Task: estimate the r²SCAN result for LiK2BO3 in C2, No. 5.
Answer: enthalpy of formation -2.15 eV per atom

Task: estimate the r²SCAN result for PtTaSi in P-62m, No. 189.
Answer: density 14.78 g cm⁻³, energy relative to the most stable decomposition products 50 meV per atom, cohesive energy of the solid 6.81 eV per atom and electronic DOS g(EF) 0.52 per eV per atom